Calculated properties

Task: estimate the HSE03 result for Mn2CrCGe (I4/mcm).
Answer: magnetization M 1.53 μB per atom

Task: estimate the r²SCAN result for the CoPt4Zn(110) surface (P4/mmm) (film 7.7 angstroms in thickness).
Answer: magnetization M 0.49 μB per atom

Task: estimate the PBEsol result for the CoNi2Al2(10-11) surface (R-3m) (film 9.1 angstroms in thickness).
Answer: magnetization M 0.05 μB per atom

Task: estimate the HSEsol result for the (11-20) surface of TaFeGe (P63mc) (8.1 Å film).
Answer: magnetization M 0.83 μB per atom

Task: estimate the optPBE-vdW result for a (001) slab of MoPt6Ni5 (thickness ≈ 11 Å, indexed as {110} in the underlying tetragonal cell, Co substituted for the outermost Ni).
Answer: magnetization M 0.41 μB per atom

Q: What does HSE06 give for TaRhCoZn (F-43m)?
A: The magnetization M is 0.25 μB per atom.

Q: What does r²SCAN+rVV10 give for Cr2Ga2SeS5 (Cm)?
A: The magnetization M is 0.60 μB per atom.

Task: estimate the PBEsol result for the (10-10) surface of Y3MnAl3Si2 (P-62m) (11.8 Å film) (remark: not the ground state).
Answer: magnetization M 0.28 μB per atom

Task: estimate the PBEsol result for the Rb4IrO4(010) surface (C2/m) (film 9.7 angstroms in thickness) (remark: doubtful: two programs disagree under PBEsol).
Answer: magnetization M 0.30 μB per atom

Task: estimate the HSE06 result for the (110) surface of Mn4Co3Ni (P4/mmm) (4.0 Å film).
Answer: magnetization M 3.06 μB per atom

Task: estimate the PBEsol result for Fe4Pt2Ni (I4mm).
Answer: magnetization M 1.60 μB per atom

Q: What does vdW-DF-C09 give for the Co4Ni(110) surface (I4/m) (film 3.9 angstroms in thickness)?
A: The magnetization M is 1.58 μB per atom.